Simulation summary

[r2SCAN+SOC] Cs2ZnF5 [No. 123] (remark: doubtful: the average over energy may be far from the value at the Fermi level itself, and can even change the other way): DOS near EF (about ±0.4 eV) = 0.510 states/eV per atom
[r2SCAN] CoAg4Cu3 [No. 156], Pd substituting for Ag (next to 9 Ag and 3 Cu), 25% Pd substitution: DOS near EF (about ±0.4 eV) = 0.415 states/eV per atom, spin polarisation near the Fermi level = -26.01 %, net spin magnetisation per cell = 1.935 μ_B, largest atomic spin magnetic moment = 2.040 μ_B
[TM] hexagonal WC [No. 187], Si substituting for C, 25% Si substitution: DOS near EF (about ±0.4 eV) = 0.244 states/eV per atom
[r2SCAN+D3(BJ)] VSn2TaTe2Se6 [No. 6]: DOS near EF (about ±0.4 eV) = 0.428 states/eV per atom, spin polarisation near the Fermi level = 29.96 %, largest atomic spin magnetic moment = 1.651 μ_B, formation energy referenced to the P2/m phases of VSn2TaSe8 and VSn2TaTe8 = 6.335 meV/atom